According to DFT-r2SCAN, ZrRhIrIn in I-4m2 has a C11 of 277 GPa, a C12 of 146 GPa, a C13 of 159 GPa, a C33 of 291 GPa, a C44 of 100 GPa and a C66 of 122 GPa.
According to DFT-r2SCAN, ZnCrN2 in Pna21 has a C44 of 66.1 GPa, a C55 of 60.7 GPa and a C66 of 72.6 GPa.
According to DFT-r2SCAN, CaMg5In2 in Immm has a C44 of 28.5 GPa, a C55 of 34.8 GPa and a C66 of 31.0 GPa.
According to DFT-r2SCAN, Pt3Cu7 in C2/m has a C44 of 93.1 GPa, a C55 of 41.2 GPa, a C66 of 88.3 GPa, a C15 of 18.8 GPa, a C25 of 10.3 GPa and a C35 of -30.0 GPa.
At the DFT-r2SCAN level, Cs2KMn(CN)6 in P21/c shows a C44 of 5.2 GPa, a C55 of 3.7 GPa, a C66 of 7.3 GPa, a C15 of 0.0 GPa, a C25 of 0.1 GPa and a C35 of 1.4 GPa.
According to DFT-r2SCAN, ZrTa8Nb2 in C2/m has a C44 of 50.2 GPa, a C55 of 50.8 GPa, a C66 of 49.4 GPa, a C15 of 3.1 GPa, a C25 of -0.5 GPa and a C35 of 0.4 GPa.
According to DFT-r2SCAN, MgIr in C2/m has a C46 of 27.9 GPa.
At the DFT-r2SCAN level, Ti2Ni2Al in P42/mnm shows a C11 of 244 GPa, a C12 of 121 GPa, a C13 of 125 GPa, a C33 of 235 GPa, a C44 of 64.2 GPa and a C66 of 85.3 GPa.
According to DFT-r2SCAN, Ca8Cr3N8 in C2/m has a C44 of 47.6 GPa, a C55 of 40.1 GPa, a C66 of 46.8 GPa, a C15 of 9.6 GPa, a C25 of -3.6 GPa and a C35 of 9.6 GPa.
At the DFT-r2SCAN level, Mg3Rh3Si8 in F-43m shows a C11 of 208 GPa, a C12 of 83.5 GPa and a C44 of 46.7 GPa.
At the DFT-r2SCAN level, Sr2As6O11 in P1 shows a C24 of -5.1 GPa, a C25 of -9.3 GPa, a C26 of 11.1 GPa, a C34 of -1.0 GPa, a C35 of -4.4 GPa and a C36 of 2.3 GPa.
According to r2SCAN+rVV10, La6CP2S3 in C2/m has a C46 of -10.0 GPa.